Computed values

According to r2SCAN, the F-43m InAs host with silicon incorporated at 3.12% of the indium lattice positions (5.6×10²⁰ cm⁻³) (periodic doping, neutral charge state, lattice vectors held at pristine r2SCAN+rVV10 values, SOC off) (remark: the same calculation in HSE06 missed its lab check; the sampled k-points may miss some valleys) has an upward shift of the absorption onset energy (pristine host, same electron density, uniform neutralising background) of 1.417 eV, a conductivity effective mass of the undoped host with an equal electron concentration in jellium of 0.237 m0 and an unscreened plasma frequency of the undoped host with the same number of electrons in a jellium background of 1.80 eV.
According to LAK on r²SCAN geometries, H-substituted InGaZnO4 (R3m, 6.25% of the O sublattice, 3.1×10²¹ cm⁻³) (crystal with Ga and Zn in separate layers, periodic array of neutral dopants, site beside 1 Ga and 3 Zn, at the undoped r2SCAN lattice, no spin-orbit coupling) (remark: the same calculation in HSE06 missed its lab check) has a Burstein–Moss shift ΔEBM (undoped host, rigid bands, same electron concentration) of 1.960 eV, an optical effective mass of the undoped host in the rigid-band approximation at the same electron concentration of 0.646 m0 and a ħω_p (unscreened, undoped host in the RBA, equal electron density) of 2.56 eV.
According to HSE06 on r²SCAN geometries, Nb-substituted InGaZnO4 (R3m, 25% of the Zn sublattice, 3.1×10²¹ cm⁻³) (periodically doped crystal, Ga and Zn segregated by layer, neutral dopants, cell held at the pristine r2SCAN size and shape, no spin-orbit interaction) (remark: this method missed its lab check) has a Burstein–Moss shift ΔEBM (undoped host, rigid bands, same electron concentration) of 2.012 eV, an optical effective mass of the undoped host in the rigid-band approximation at the same electron concentration of 0.637 m0 and a ħω_p (unscreened, undoped host in the RBA, equal electron density) of 2.58 eV.
At the LAK on r²SCAN geometries level, the F-43m GaAs host with beryllium incorporated at 1.56% of the gallium lattice positions (3.4×10²⁰ cm⁻³) (neutral dopants arranged periodically, fixed undoped r2SCAN cell, without spin-orbit interaction) (remark: the same calculation in HSE06 missed its lab check) shows a blue shift of the absorption edge of 0.281 eV, a m*h,opt of 0.414 m0 and an unscreened plasma energy ħω_p of 1.07 eV.
According to TASK on r²SCAN geometries, ZnO (P63mc) with La on 6.25% of the Zn sites (2.6×10²¹ cm⁻³) (periodic array of neutral dopants, at the undoped r2SCAN lattice, no spin-orbit coupling) (remark: the same calculation in HSE06 missed its lab check) has a Burstein–Moss shift ΔEBM (undoped host, rigid bands, same electron concentration) of 1.948 eV, an optical effective mass of the undoped host in the rigid-band approximation at the same electron concentration of 0.559 m0 and a ħω_p (unscreened, undoped host in the RBA, equal electron density) of 2.55 eV.
At the r2SCAN level, bulk GaAs (F-43m) in which Se substitutes for 6.25% of the As (N_Se = 1.4×10²¹ cm⁻³) (neutral dopants arranged periodically, fixed undoped r2SCAN cell, without spin-orbit interaction) (remark: the same calculation in HSE06 missed its lab check; the sampled k-points may miss some valleys) shows an upward shift of the absorption onset energy (pristine host, same electron density, uniform neutralising background) of 0.943 eV, a conductivity effective mass of the undoped host with an equal electron concentration in jellium of 0.233 m0 and an unscreened plasma frequency of the undoped host with the same number of electrons in a jellium background of 2.85 eV.
According to r2SCAN, Fd-3m Ge_(1−x)Bi_x with x = 1.56% (6.8×10²⁰ substitutional Bi atoms per cm³) (neutral dopants arranged periodically, fixed undoped r2SCAN cell, without spin-orbit interaction, Ec evaluated at L) (remark: the same calculation in HSE06 missed its lab check; the sampled k-points may miss some valleys) has an upward shift of the absorption onset energy (pristine host, same electron density, uniform neutralising background) of 0.498 eV, a conductivity effective mass of the undoped host with an equal electron concentration in jellium of 0.167 m0 and an unscreened plasma frequency of the undoped host with the same number of electrons in a jellium background of 2.38 eV.
At the TASK on r²SCAN geometries level, the F-43m InAs host with tin incorporated at 3.7% of the indium lattice positions (6.6×10²⁰ cm⁻³) (periodic doping, neutral charge state, lattice vectors held at pristine r2SCAN+rVV10 values, SOC off) (remark: the same calculation in HSE06 missed its lab check) shows a Burstein–Moss shift ΔEBM (undoped host, rigid bands, same electron concentration) of 1.403 eV, an optical effective mass of the undoped host in the rigid-band approximation at the same electron concentration of 0.264 m0 and a ħω_p (unscreened, undoped host in the RBA, equal electron density) of 1.85 eV.
At the LAK on r²SCAN geometries level, InGaZnO4 (R3m) with [Lu_Zn] = 7.7×10²⁰ cm⁻³ (6.25% of all Zn sites) (periodically doped crystal, Ga and Zn segregated by layer, neutral dopants, cell held at the pristine r2SCAN size and shape, no spin-orbit interaction) (remark: the same calculation in HSE06 missed its lab check) shows a Burstein–Moss shift ΔEBM (undoped host, rigid bands, same electron concentration) of 0.979 eV, an optical effective mass of the undoped host in the rigid-band approximation at the same electron concentration of 0.394 m0 and a ħω_p (unscreened, undoped host in the RBA, equal electron density) of 1.64 eV.
At the r2SCAN level, InP (F-43m) with Te on 3.12% of the P sites (6.1×10²⁰ cm⁻³) (periodic array of neutral dopants, at the undoped r2SCAN+rVV10 lattice, no spin-orbit coupling) (remark: the same calculation in HSE06 missed its lab check) shows a Burstein–Moss shift ΔEBM (undoped host, rigid bands, same electron concentration) of 0.995 eV, an optical effective mass of the undoped host in the rigid-band approximation at the same electron concentration of 0.271 m0 and a ħω_p (unscreened, undoped host in the RBA, equal electron density) of 1.77 eV.
According to TASK on r²SCAN geometries, the F-43m GaAs host with tellurium incorporated at 1.56% of the arsenic lattice positions (3.4×10²⁰ cm⁻³) (neutral dopants arranged periodically, fixed undoped r2SCAN cell, without spin-orbit interaction) (remark: the same calculation in HSE06 missed its lab check; the sampled k-points may miss some valleys) has an upward shift of the absorption onset energy (pristine host, same electron density, uniform neutralising background) of 0.584 eV, a conductivity effective mass of the undoped host with an equal electron concentration in jellium of 0.188 m0 and an unscreened plasma frequency of the undoped host with the same number of electrons in a jellium background of 1.59 eV.
At the TASK on r²SCAN geometries level, Fd-3m Ge with [Sb_Ge] = 1.4×10²¹ cm⁻³ (3.12% of lattice sites) (neutral dopants arranged periodically, fixed undoped r2SCAN cell, without spin-orbit interaction, Ec evaluated at L) (remark: the same calculation in HSE06 missed its lab check; the sampled k-points may miss some valleys) shows an upward shift of the absorption onset energy (pristine host, same electron density, uniform neutralising background) of 0.659 eV, a conductivity effective mass of the undoped host with an equal electron concentration in jellium of 0.193 m0 and an unscreened plasma frequency of the undoped host with the same number of electrons in a jellium background of 3.12 eV.